DFT results

Compound	Space group	Case	Theory	Result	experiment
PdSe2	Pa-3	-	r2SCAN meta-GGA	cell parameter a 6.237 Å; volumetric mass density 7.236 g/cm3; mean distance to the closest neighbouring atom 2.468 Å; minimum atomic pair distance r_min 2.393 Å	PdSe2 (distorted pyrite-type orthorhombic, Pbca): density = 6.77 g/cm³
Ti3Ni2	P4/mmm	-	DFT (PBEsol)	atomic volume 13.8 Å³/atom	-
Sn5Se7	C2/m	-	HSE06 hybrid DFT	formation enthalpy -0.38 eV atom⁻¹	-
Zr2TiGeO8	I-4	neutral native oxygen interstitial, 24-atom cell	HSE06 hybrid DFT	calculated largest energy gap near the Fermi level 4.822 eV; calculated HOMO-LUMO energy gap ΔEHL 4.822 eV	-